Calculated properties

Calculations on a Zn atom (neighbours O at 2.03 and 2.11 Å; H at 1.58 Å; nearest metal Zn at 2.48 Å; 1.58 Å from the defect) at an O vacancy with one H 2.6 Å away (charge -1; as H on metal; the missing O was bonded to 1 Ga and 3 Zn; the metals nearest to the vacant site are Ga at 1.5 Å, Zn at 1.7 Å, Zn at 1.8 Å, Zn at 3.0 Å and Ga at 3.3 Å) in amorphous indium gallium zinc oxide with an atomic ratio of In:Ga:Zn = 1:3:2 with r²SCAN ΔSCF (remark: not checked against measurements; a learned potential made the glass; metals trap two of the electrons, and in HSE06 such forms are almost never as stable as charge +1; without the cell's charged background, about 0.2 eV higher per unit of positive charge) yield a Zn 2p core-level shift (CLS) from the mean Zn binding energy in the pristine film of 0.44 eV. With r2SCAN, we obtain for the recoil ejection of Ge from the surface of bare Si0.5Ge0.5(100), with buckled dimers (p(2×2)) (kick along the outward normal to the Ge atom, which has 3 Ge-Si bonds to the surface and lies 0.05 Å below the highest atom, 1.22 nm² cell at 0 K) (remark: not checked against measurements) a frozen-geometry removal energy E$_{rem}$ of neutral Ge of 5.83 eV. With PBEsol on rescaled r²SCAN geometries, we obtain for a free-standing 0.46 nm thick (0001) film of Ti (space group P6$_3$/mmc, no. 194) (2-atomic-layer-thick film) (remark: not checked against measurements) an energy ΔE above the bulk crystalline phase (T = 0 K) of 0.941 eV atom⁻¹ and a (E − E$_{bulk}$)/A at 0 K (A the nominal surface area) of 2.07 J m⁻². Calculations on Ni at the Ti position ($\mathrm{Ni_{Ti}}$) in rutile TiO$_2$ (space group P4$_2$/mnm, no. 136) (Q = -2, S = 1, pseudo-D2h symmetry) with r²SCAN on HSE06 geometries yield an integrated spin density summed over all Ni sites of 1.65 electrons, an integrated spin density summed over all O sites of 0.25 electrons and an integrated spin density summed over all Ti sites of 0.11 electrons. Calculations on crystalline AlP (F-43m) containing 6.25 Be_Al impurities per hundred Al sites (1.5×10²¹ cm⁻³) (periodic charge-neutral doping, pristine r2SCAN lattice constants, SOC not included) with r2SCAN (remark: not checked against measurements) yield a VBM shift upon doping, with host-core alignment of 0.158 eV, a Bloch character retained by the valence band edge of 98 %, a Be character of the VBM of 1.6 %, a ΔE$_C$ on doping (host-core aligned) of 0.145 eV, a Bloch spectral weight of the CB edge of 100 % and a projection of the CBM state onto Be of 1.7 %. With r²SCAN+rVV10, we obtain for ZB Zn$_{0.67}$Mg$_{0.33}$O containing hafnium dopants on 4.17% of cation sites and compensating cation vacancies at a site fraction of 4.17% (σ = 0, single SQS configuration, Zn$_{28}$Mg$_{16}$Hf$_2$O$_{48}$) a volume per cation of 23.39 Å^3. Calculations on an In atom (bonded to 6 O at 2.11 to 2.63 Å) in amorphous indium zinc oxide with an atomic In:Zn ratio of 5:1 (quenched, defect-free, sample ID 5) with r2SCAN (remark: such values missed their lab check, which had only other elements; a learned potential made the glass) yield a ¹¹⁵In NQCC (C_Q) of 104 MHz and an asymmetry parameter η of the electric field gradient tensor of 0.66. Calculations on gaseous IrCp(CO)(PMe3) (name: carbonyl(cyclopentadienyl)(trimethylphosphine)iridium) with G0W0@ωB97X-D3(BJ)//ωB97X-D3(BJ) (remark: not checked against measurements) yield an ionisation energy of occupied level 13, counted from the highest, degenerate levels grouped of 14.3 eV, an ionisation energy of occupied level 14, counted from the highest, degenerate levels grouped of 14.5 eV, an ionisation energy of occupied level 15, counted from the highest, degenerate levels grouped of 15.1 eV, an ionisation energy of occupied level 16, counted from the highest, degenerate levels grouped of 15.1 eV, an ionisation energy of occupied level 17, counted from the highest, degenerate levels grouped of 15.6 eV and an ionisation energy of occupied level 18, counted from the highest, degenerate levels grouped of 17.5 eV. With r2SCAN, we obtain for wurtzite ZnO alloyed with Li and B at 8.33% and 8.33% of the cation sites, respectively (zero pressure, single Zn$_{40}$Li$_4$B$_4$O$_{48}$ SQS realization, uniform (no nucleation or domain walls) switching through the layered hexagonal structure) (remark: the same calculation in r2SCAN+rVV10 missed its lab check; real films switch at far lower fields) a theoretical intrinsic coercivity from the steepest slope of the polarization-reversal path, forward of 18.1 MV/cm and an intrinsic coercive field from the maximum slope of the switching path, backward of 24.1 MV/cm. Calculations on the reaction Co(iPr-amd)2* → Co(CH3CH(CH3)NC(CH2)NCH(CH3)CH3)(iPr-amd)* + H* on Si-terminated CoSi2(111) precovered with 6.1 Co per nm² (1.49 nm² cell, iPr-amd: N,N'-diisopropylacetamidinate) with harmonic transition-state theory on rev-vdW-DF2 (remark: this method missed its lab check on clean surfaces' barriers; the program warned about an electronic state; may be too fast, as any rise to the separated fragments isn't counted) yield a log10 of the forward rate constant in s⁻¹ at 200 °C of 3.7, a log10 of the forward rate constant in s⁻¹ at 300 °C of 5.1, a log10 of the forward rate constant in s⁻¹ at 400 °C of 6.1 and a log10 of the reactive sticking coefficient at 300 °C of 0.0. With r²SCAN with HSE06 band edges, we obtain for Ir at the Sc position ($\mathrm{Ir_{Sc}}$) in bixbyite Sc$_2$O$_3$ (at the 8a Wyckoff position with 6 O nearest neighbours, average distance 2.12 Å) a 0–0 transition energy for electron capture starting from charge state +1 of 3.32 eV, a relaxation energy for electron capture in charge state +1 of 0.75 eV, a mean phonon energy of the q → q − 1 electron-capture transition with q = +1 of 77 meV, a Huang–Rhys factor S (lower bound, electron capture, q = +1) of 9.7, a classical nonradiative multiphonon (NMP) barrier for electron capture in charge state +1 of 2.21 eV and a PL band width W(300 K) for electron capture by the +1 state of 0.59 eV. Calculations on Ge on In's site at the P core of the 30° Shockley partial in InP (space group F$\bar{4}$3m, no. 216) (Burgers vector 1/6⟨112⟩, line along ⟨110⟩, glide plane (111), core structure: glide set, with its core atoms paired along the line, one defect per 16.7 Å of line) with HSE06 on r²SCAN geometries (remark: the same calculation in r2SCAN missed its lab check in Si; includes the potential of a charged line, which depends on the cell) yield a defect–dislocation binding energy for q = +1, positive for attraction of 0.17 eV. Calculations on vanadium at the Si position in β-Si$_3$N$_4$ (charge -1, spin 1, about Cs symmetry, nucleus: Si with 4 N at 1.69 to 1.75 Å, 3.16 Å from the atom with the most spin, mean of 2 alike) with PBEsol on HSE06 geometries (remark: the isotropic part lacks core polarization) yield a Si-29 contact hyperfine constant of -18.1 MHz and a ²⁹Si anisotropic hyperfine parameter b (with A∥ = a + 2b) of -0.91 MHz. Calculations on *HCO → *CH + *O over Ir(100) with harmonic transition-state theory on RPBE//rev-vdW-DF2 yield a log10 of the forward rate constant in s⁻¹ at 200 °C of 6.5, a log10 of the forward rate constant in s⁻¹ at 300 °C of 7.7, a log10 of the forward rate constant in s⁻¹ at 400 °C of 8.5 and a log₁₀(k_−1/s⁻¹), reverse step, per site with θ = 1 for each reacting adsorbate, T = 300 °C of 4.4. With one-shot HSE06 on r²SCAN+rVV10 orbitals and geometries, we obtain for a freestanding (110)-oriented tetragonal HfO$_2$ (P42/nmc) thin film with a thickness of 2 cation layers (indices referred to a 3.6 × 3.6 × 5.2 Å cell, in-plane lattice parameters optimized, as-cut areas used, clean surfaces) (remark: not checked against measurements; the film left that phase as it relaxed, and what it became depends on the search) a surface excess energy per unit area relative to the parent crystal, averaged over both sides of 0.573 J m⁻² and a ΔE vs. bulk monoclinic (P21/c) of 620.5 meV per cation. With PBEsol, we obtain for the band of the N-Si stretch of Si bonded to three C and N (mixed with the Ti-N stretch of N bonded to Si and five Ti; motion of the slab's own bonds; one mode per cell) at the reacting site after the step SiMe3Cl → SiMe3* + Cl* on bare TiN(100) (1.2 nm² cell) (remark: such values missed their lab check in r2SCAN+rVV10; the product may have lower forms) a ν̃_harm of 733 cm⁻¹.